DFT results

Calculations on the N-covered Mo(111) surface (θ_N = 5.8 atoms/nm²) with r2SCAN+rVV10 on rescaled rev-vdW-DF2 geometries (remark: the same calculation in rev-vdW-DF2 missed its lab check on pure metals) yield an integral adsorption energy per N atom relative to gaseous NH₃ − 3/2 H₂, negative if exothermic of -0.72 eV.
Calculations on an atomic N overlayer on IrSi(011) with Si termination (axes b < a < c, 5.1 N atoms/nm²) with rev-vdW-DF2 (remark: this method missed its lab check on pure metals; the layer reconstructs the surface, and other reconstructions may be lower; metastable, as a structure with two adatoms bonded lies lower) yield an integral adsorption energy per N atom relative to gaseous NH₃ − 3/2 H₂, negative if exothermic of 1.52 eV.
With r2SCAN+rVV10 on rescaled rev-vdW-DF2 geometries, we obtain for an atomic N overlayer on NiAl(100) with Al termination (θ_N = 10.6 atoms/nm²) (remark: the same calculation in rev-vdW-DF2 missed its lab check on pure metals; the clean slab may be magnetic) an integral adsorption energy per N atom relative to gaseous NH₃ − 3/2 H₂, negative if exothermic of -0.62 eV.